crystal	functional	remark	result
the reaction cyclo[CH2CH2CHCHCH]* → CpH* + H* on Si-terminated PtSi(011) (axes b < a < c)	harmonic transition-state theory on r2SCAN+rVV10//rev-vdW-DF2	the same calculation in rev-vdW-DF2 missed its lab check on barriers	log10(kf/s⁻¹) at 200 °C 4.0; log10(kf/s⁻¹) at 300 °C 5.7; log10(kf/s⁻¹) at 400 °C 7.0; log10 of the reverse rate constant in s⁻¹ at 300 °C, per site at unit coverages 0.3
reaction Hf(N(CH3)2)(NH2)* + H* → Hf(NH2)* + HN(CH3)2* on Hf/N-terminated HfN(100)	harmonic transition-state theory on r2SCAN+rVV10//rev-vdW-DF2	the same calculation in rev-vdW-DF2 missed its lab check on barriers; the program warned about an electronic state; the saddle is only one stage's, and another may be higher; DFT didn't follow the whole path	log10 of the forward rate constant in site⁻¹ s⁻¹ at 200 °C and unit coverages -19.0; log10 of the forward rate constant in site⁻¹ s⁻¹ at 300 °C and unit coverages -13.4; log10 of the forward rate constant in site⁻¹ s⁻¹ at 400 °C and unit coverages -9.4; log10 of the reverse rate constant in s⁻¹ at 300 °C, per site at unit coverages 4.9